Computed values

Calculations on Zr2S3Se (space group P3m1) with TASK yield a computed lowest direct bandgap of 1.481 eV.
Calculations on SiGe (space group Iba2) with PBEsol yield a DOS near EF (about ±0.2 eV) of 0.202 states/eV per atom.
With r2SCAN, we obtain for AgCuAl4 (space group P3m1) a computed electronic band gap of 0.00 eV.
Calculations on CaRu2Sb2 (space group I4/mmm) with PBEsol yield a cell volume per atom of 21.3 Å³/atom.